We ran PBEsol on yttrium iron carbide (Y2FeC4) [Ibam] and found that its density of states within about 0.4 eV of the Fermi energy is 0.219 states/eV per atom.
We ran r2SCAN on a neutral Au vacancy (site 3 of 5) in Au12Ag3Cu [P4/mmm] (32-atom cell) and found that its density of states within about 0.4 eV of the Fermi energy is 0.286 states/eV per atom.
When Pt substituting for Ru in RuO2 [Pa-3] (1 in 8) is calculated with AM05, the density of states within about 0.4 eV of the Fermi energy is 0.510 states/eV per atom.
We ran r2SCAN on silver palladium indium antimonide (AgPd5InSb) [I4mm] and found that its density of states within about 0.4 eV of the Fermi energy is 0.402 states/eV per atom.
We ran r2SCAN on the Hf-Ir-Rh compound Hf6Ir5Rh [P-1] and found that its density of states within about 0.4 eV of the Fermi energy is 0.444 states/eV per atom.
When a substitutional P impurity at the As site in Pb2AsI [R3m] (sublattice concentration 1/7) is calculated with r2SCAN+SOC, the density of states within about 0.4 eV of the Fermi energy is 0.110 states/eV per atom.
We ran HSE06 on Ti substituting for Hf (site 2 of 2) in Hf4ZnGeC2 [P-6m2] (1 in 16) and found that its density of states within about 0.4 eV of the Fermi energy is 0.303 states/eV per atom.
We ran PBEsol on HfCr3Zn2N2 [Cm] and found that its density of states within about 0.4 eV of the Fermi energy is 0.656 states/eV per atom, its spin polarization around the Fermi energy is 15.76 %, its max. atomic spin moment ms is 1.530 Bohr magnetons and its enthalpy of mixing ΔH_mix from the P63/mmc end members Cr2ZnN and Hf2ZnN is 42.86 meV atom⁻¹.